Computed values

GGA-PBEsol predicts that a F atom occupying an O lattice site (F(O)) in TlBaO6I (P312, trigonal) (1 of 18 replaced) has a net spin moment of the cell of 1 μB and a largest spin moment on one atom of 0.202 μB.